Calculated properties

HSE predicts that EuGd<sub>2</sub>Te<sub>4</sub> (space group P2/m) has a computed E<sub>gap</sub> of 0.58 eV. HSE gives C<sub>40</sub>H<sub>24</sub>N<sub>2</sub>Ni<sub>2</sub>O<sub>10</sub> (space group P-1) a computed E<sub>gap</sub> of 3.63 eV. r2SCAN+rVV10 predicts that Ba<sub>2</sub>SnP<sub>2</sub> (space group P2<sub>1</sub>/c) has a computed E<sub>gap</sub> of 0.56 eV. HSE predicts that RaPtCl<sub>5</sub> (space group C2/c) has a computed E<sub>gap</sub> of 0.76 eV. r²SCAN predicts that CaBiGa<sub>2</sub>O<sub>6</sub> (space group R3) has a computed E<sub>gap</sub> of 0.34 eV. HSE predicts that Ni6Ge2Si (space group P-62m) has a computed E<sub>gap</sub> of 0.00 eV. HSE predicts that Ba<sub>5</sub>Bi<sub>2</sub>OTe (space group P4/mmm) has a computed E<sub>gap</sub> of 0.96 eV. HSE gives Fe3In2S2 (space group R-3m) a computed E<sub>gap</sub> of 0.00 eV. r²SCAN gives MgPd<sub>3</sub>Ga<sub>2</sub> (space group P4/mmm) a computed E<sub>gap</sub> of 0.00 eV. r2SCAN+U predicts that Sr3PuO6 (space group R-3) has a computed E<sub>gap</sub> of 1.44 eV. r2SCAN+rVV10 predicts that AgHgI<sub>2</sub> (space group P-1) has a computed E<sub>gap</sub> of 1.75 eV. HSE predicts that FeAlH<sub>3</sub> (space group Cmcm) has a computed E<sub>gap</sub> of 1.18 eV. r²SCAN predicts that AgRuF<sub>7</sub> (space group P2<sub>1</sub>/c) has a computed E<sub>gap</sub> of 0.85 eV. HSE predicts that CdSiAsP (space group I2<sub>1</sub>2<sub>1</sub>2<sub>1</sub>) has a computed E<sub>gap</sub> of 1.85 eV. HSE gives PuCuPF (space group P4/nmm) a computed E<sub>gap</sub> of 0.00 eV. HSE predicts that Mg<sub>2</sub>CoNb<sub>2</sub>O<sub>8</sub> (space group C2/c) has a computed E<sub>gap</sub> of 3.94 eV.